DFT results

Compound, Symmetry, Method, Remark, Result
Tl₃NdAc₂Te₆, C2/m, HSE, 4f levels left out, "theoretical smallest valence-to-conduction band separation at the same k-point 2.17 eV; theoretical band gap with SOC 1.34 eV; theoretical direct gap Eg,dir with spin-orbit coupling included 1.94 eV"
C₈H₈CaO₈, P1̄, HSE, -, theoretical smallest valence-to-conduction band separation at the same k-point 3.17 eV; theoretical band gap with SOC 3.17 eV